Computed values

Q: What does r2SCAN give for Co3Si4 [Pnma]?
A: The ε″ (interband, 0.5 eV) is 9.4, the ε″ (interband, 0.75 eV) is 7.6, the ε″ (interband, 1 eV) is 10, the ε″ (interband, 1.25 eV) is 13, the ε″ (interband, 1.5 eV) is 19 and the ε″ (interband, 2 eV) is 20.

Task: estimate the r2SCAN result for YCuZnAs2 [P3m1].
Answer: DOS effective mass m_d* of the conduction band 1.2 m_0, conduction band effective density of states N_c at room temperature 3.2e+19 cm^-3, energy of the next conduction band above the lowest one 1.37 eV, effective mass of a hole (m*_h) 0.21 m_0, effective hole mass for density of states calculations 0.42 m_0 and 300 K effective density of valence-band states N_V 6.9e+18 cm^-3